First-principles data

1. polar orthorhombic (Pca21) HfO2 with La on 6.25% of the cation sites and compensating vacancies on 1.56% of the O sites, (001) film at 0% biaxial strain, one quasi-random Hf30La2O63 cell, uniform polarization reversal through the tetragonal structure: r2SCAN+rVV10 (remark: the tetragonal structure is distorted) average displacement of the anions with respect to the cations 0.523 Å, effective anion charge averaged over the switching path -1.95 e